Calculated properties

We ran OFR2 on Zr8LiPdAg2 (I4/mmm) and found that its density of states within about 0.4 eV of the Fermi level is 0.744 states/eV per atom. When IrRhPt10 (C2/m) is calculated with DFT (LDA), the density of states within about 0.4 eV of the Fermi level is 1.525 states/eV per atom.